First-principles data

Task: estimate the WC result for Y$_{6}$NbSe$_{12}$ (yttrium niobium selenide) (R$\bar{3}$).
Answer: electronic density of states near the Fermi level (within about 0.4 eV) 0.494 states/eV per atom

Task: estimate the GGA-PBEsol result for Pd6AlBi (Amm2).
Answer: electronic density of states near the Fermi level (within about 0.4 eV) 0.454 states/eV per atom

Q: What does GGA-PBEsol give for the Li-Nb-Ir-Al compound LiNbIrAl (P$\bar{4}$2m) (-1.6% biaxial strain in the (100) plane)?
A: The electronic density of states near the Fermi level (within about 0.4 eV) is 0.249 states/eV per atom, the strain-induced change in total energy is 5.426 meV atom⁻¹ and the average in-plane normal stress (+ tensile, − compressive) is -3.773 GPa.

Q: What does OFR2 give for ZrTiB2 (P21/c) (on the lattice of TiVB2)?
A: The electronic density of states near the Fermi level (within about 0.4 eV) is 0.500 states/eV per atom.

Q: What does HSE06+D3(BJ) give for ZrPt$_{3}$TeSe$_{7}$ (P3m1) (+3% uniaxial strain along [11-20])?
A: The electronic density of states near the Fermi level (within about 0.4 eV) is 0.177 states/eV per atom.

Task: estimate the HSE06 hybrid DFT result for Sc$_{5}$HfN$_{6}$ (scandium hafnium nitride) (C2/m) (-1.5% uniaxial strain along [100]).
Answer: electronic density of states near the Fermi level (within about 0.4 eV) 0.102 states/eV per atom

Q: What does r2SCAN-L give for In$_{5}$Te$_{6}$ (indium telluride) (C2/m)?
A: The electronic density of states near the Fermi level (within about 0.4 eV) is 0.321 states/eV per atom.

Q: What does DFT-LDA give for TaTe$_{2}$ (tantalum telluride) (Pa$\bar{3}$)?
A: The electronic density of states near the Fermi level (within about 0.4 eV) is 1.148 states/eV per atom.

Q: What does r2SCAN+rVV10 give for VSn2PtS8 (P-3m1) (on the lattice of VSn2PtSe8)?
A: The electronic density of states near the Fermi level (within about 0.4 eV) is 0.270 states/eV per atom, the spin polarisation of the electronic states near the Fermi level is 78.99 % and the largest on-site spin moment is 1.583 Bohr magnetons.

Task: estimate the r2SCAN meta-GGA result for Ti8Fe6IrPt (I4/mmm) (-3% biaxial strain in the (110) plane, other dimensions held).
Answer: electronic density of states near the Fermi level (within about 0.4 eV) 0.705 states/eV per atom and average in-plane normal stress (+ tensile, − compressive) -16.83 GPa

Task: estimate the GGA-PBEsol result for LuAu$_{3}$As$_{2}$ (lutetium gold arsenide) (C2/m) (at 7.5 GPa).
Answer: electronic density of states near the Fermi level (within about 0.4 eV) 0.229 states/eV per atom

Task: estimate the r2SCAN meta-GGA result for CuCrTe2 (Cm) (remark: not the ground state).
Answer: electronic density of states near the Fermi level (within about 0.4 eV) 0.292 states/eV per atom and largest on-site spin moment 3.328 Bohr magnetons

Task: estimate the r2SCAN meta-GGA result for Pt$_{3}$O$_{4}$ (platinum oxide) (Pm$\bar{3}$n) (-1.5% uniaxial strain along [001], other dimensions held) (remark: doubtful).
Answer: electronic density of states near the Fermi level (within about 0.4 eV) 0.599 states/eV per atom

Q: What does HSE06 hybrid DFT give for AuRuNiSi3 (Pm)?
A: The electronic density of states near the Fermi level (within about 0.4 eV) is 0.236 states/eV per atom.

Q: What does DFT-LDA give for Pt3Pd2In (Fddd) (at 10 GPa)?
A: The electronic density of states near the Fermi level (within about 0.4 eV) is 0.807 states/eV per atom.

Task: estimate the r2SCAN meta-GGA result for VSi$_{2}$C$_{3}$ (Cmc2$_{1}$) (Cmc21 order with 44% unlike pairs).
Answer: electronic density of states near the Fermi level (within about 0.4 eV) 0.292 states/eV per atom, spin polarisation of the electronic states near the Fermi level 90.04 % and largest on-site spin moment 1.030 Bohr magnetons